Sc3ZrSn [P21/m]
functional: DFT (r2SCAN)
density of states at the Fermi level: 0.68 per eV per atom

Ir₃RuCa₂Ba₆O₁₈ [Cm]
functional: DFT (r2SCAN)
atomic volume: 15 Å3/atom

Eu₂Cs₃Cl₉ [P3̄m1]
functional: r²SCAN+rVV10
theoretical VBM–CBM gap: 0.2 eV

Li2MnBr5 [Cm]
functional: r²SCAN+U+rVV10 shifted to the HSE06 gap
refractive index at 589 nm at 6° to the c axis: 1.84
index of refraction along b at a wavelength of 589 nm: 3.03
principal refractive index at 589 nm (axis close to the bc-plane normal): 2.77

Mg₂SiS₄ [I4̄2m]
functional: DFT (r2SCAN)
NN Si–S separation: 2.13 Å
NN Mg–S separation: 2.46 Å

Gd₂LiAsS₂ [Immm]
functional: hybrid DFT (HSE06)
theoretical direct gap E_g^dir: 1.70 eV

Pt₂Mg₃Y [C2/m]
functional: DFT (r2SCAN)
average Bader volume of Y: 15.9 Å³
average Bader volume of Mg: 7.9 Å³
average Bader volume of Pt: 41.9 Å³

Cd2UTcO8 [Cmmm]
functional: r²SCAN shifted to the HSE06 gap
theoretical absorption onset relative to the band gap: 0.23 eV
absorption threshold for vertical transitions at α = 10 μm⁻¹: 3.29 eV
direct absorption coefficient at 589 nm: 1.4 per μm
ideal solar cell efficiency for a 0.5 μm thick absorber with direct absorption only: 16.9 %